Ta2BC (Cmcm, no. 63) by Eliashberg theory (on r²SCAN's linear response, with PBEsol's spin-orbit correction) → clean-limit coherence length (r2SCAN, with any SOC correction) 86 nm, electron–phonon coupling constant times mean square phonon energy (r2SCAN, including any spin–orbit correction) 990 meV², r2SCAN logarithmically averaged phonon energy ħω_log, with the spin-orbit coupling correction if any 20.8 meV
LuZrN2 (R-3m, no. 166) by Eliashberg theory (on r²SCAN's linear response, with PBEsol's spin-orbit correction) → clean-limit coherence length (r2SCAN, with any SOC correction) 321 nm, electron–phonon coupling constant times mean square phonon energy (r2SCAN, including any spin–orbit correction) 965 meV², r2SCAN logarithmically averaged phonon energy ħω_log, with the spin-orbit coupling correction if any 35.3 meV
Sc4Pt3Ag (R-3m, no. 166) by Eliashberg theory (on r²SCAN's linear response, with PBEsol's spin-orbit correction) → clean-limit coherence length (r2SCAN, with any SOC correction) 264 nm, electron–phonon coupling constant times mean square phonon energy (r2SCAN, including any spin–orbit correction) 76 meV², logarithmically averaged phonon energy ħω_log 6.4 meV
YHf3N4 (R-3m), spin-orbit: if heavy by Eliashberg theory (on r²SCAN's linear response, with PBEsol's spin-orbit correction) → clean-limit coherence length (r2SCAN, with any SOC correction) 103 nm, spread of the SC gap Δ(k) over the FS (r2SCAN, incl. any SOC correction) 47 %, electron–phonon coupling constant times mean square phonon energy (r2SCAN, including any spin–orbit correction) 1038 meV²